Calculated properties

According to r2SCAN+rVV10, the reaction Si-O + H2O → Si-OH + H-O of one molecule with one Si-O bond in amorphous phase of Zn$_{2}$SiO$_{4}$ (lowest found in a search over such bonds) (remark: barely checked against measurements; a learned potential made the glass; probably about 0.2 eV too low, to judge by coupled cluster on molecules; the search is unsure in glasses with a metal; the molecule may have easier ways to react) has a reaction barrier measured from the free molecule and the empty glass of -0.32 eV.